[PBEsol] Ti2NbPd9 in P4/mmm, neutral Pd vacancy (site 3 of 4), 48-atom cell: density of states within about 0.4 eV of the Fermi level = 1.078 states/eV per atom
[BEEF-vdW] Ag3GaSr in I4mm, No. 107, neutral Ga_i defect, 25-atom cell: density of states within about 0.4 eV of the Fermi level = 0.416 states/eV per atom
[r2SCAN] GaGeNb4 in P4/mcc, No. 124: density of states within about 0.4 eV of the Fermi level = 0.653 states/eV per atom
[WC] Fe6BGe2 in P-62m: density of states within about 0.4 eV of the Fermi level = 0.678 states/eV per atom, spin polarisation near the Fermi level = -44.32 %, largest spin moment on one atom = 2.218 μB, magnetocrystalline anisotropy (positive for an easy axis) = 0.008 meV/atom, magnetocrystalline anisotropy per volume (positive for an easy axis) = 0.112 MJ/m³, orbital moment of the most magnetic element = 0.063 μB
[r²SCAN+rVV10] Fe4GaSc in F-43m, No. 216: density of states within about 0.4 eV of the Fermi level = 0.773 states/eV per atom, spin polarisation near the Fermi level = -35.59 %, largest spin moment on one atom = 2.561 μB
[HSE12] ZrMn4In in F-43m, Hf substituting for Zr, 1 in 4: density of states within about 0.4 eV of the Fermi level = 0.335 states/eV per atom, spin polarisation near the Fermi level = -23.66 %, net spin moment of the cell = 58.64 μB, largest spin moment on one atom = 4.136 μB
[PBEsol] Ba2PtGa in R3m, neutral Ga vacancy, 28-atom cell: density of states within about 0.4 eV of the Fermi level = 0.878 states/eV per atom
[PBEsol] Rh3Ni5 in I-4m2, neutral Rh vacancy (next to 10 Ni and 2 Rh), 32-atom cell: density of states within about 0.4 eV of the Fermi level = 1.646 states/eV per atom, spin polarisation near the Fermi level = -22.50 %, net spin moment of the cell = 16.49 μB, largest spin moment on one atom = 0.721 μB
[AM05] Al2Co3GaIn in C2/m, No. 12: density of states within about 0.4 eV of the Fermi level = 0.597 states/eV per atom, spin polarisation near the Fermi level = 0.08 %, largest spin moment on one atom = 0.292 μB
[r²SCAN+SOC] ZrPt6Zn5 in Cmmm: density of states within about 0.4 eV of the Fermi level = 0.245 states/eV per atom
[HSE06] La3OZr in Pm-3m, No. 221: density of states within about 0.4 eV of the Fermi level = 0.810 states/eV per atom
[r²SCAN+rVV10] Ag3In9Ni2Pd in P3m1, No. 156: density of states within about 0.4 eV of the Fermi level = 0.281 states/eV per atom